Computed values

| compound | system | theory | remark | technetium-99 anisotropic hyperfine coupling b (A∥ = a + 2b) [MHz] |
|---|---|---|---|---|
| tetragonal SrTiO3 | Tc_{Ti}, charge +2, spin 1/2, about C1 symmetry, nucleus: Tc with 6 O at 1.82 to 1.98 Å, part of the defect and with the most spin | r2SCAN on HSE06 geometries | transition-metal guests' couplings missed their lab check; some of the distortion may be the host's own; the orbital term is left out, and may be large | -118 |